At the HSE06 level, an Al–F defect pair (AlSi–FO) in zircon-type ZrSiO4 (charge -1, spin 1/2, about Cs symmetry, nucleus: F with 1 Al at 1.74 Å and 2 Zr at 2.25 to 2.36 Å, part of the defect, 2.25 Å from the atom with the most spin) (remark: in a test radical the isotropic part was over 25% off the all-electron value) shows an isotropic ¹⁹F hyperfine coupling a of -10.7 MHz and an axial ¹⁹F hyperfine coupling b (A∥ = a + 2b) of 19.1 MHz. According to r²SCAN, an O atom (bonded to 1 Ga and 2 Zn; 2.62 Å from the defect) at interstitial H (charge +1; as a hydroxyl; nearest metals Ga at 2.4 Å, Ga at 2.6 Å, Zn at 2.6 Å, Ga at 2.6 Å and Zn at 3.2 Å) in a-Ga-Zn-O (cation ratio Ga:Zn = 2:1) (remark: not checked against measurements; a learned potential made the glass; without the cell's charged background, about 0.2 eV higher per unit of positive charge; with the core hole its sign may differ) has an initial-state O 1s binding-energy shift (relative to its element's mean in the defect-free film) of -0.66 eV and an initial-state O 1s binding-energy shift (relative to the same atom without the defect) of 0.31 eV.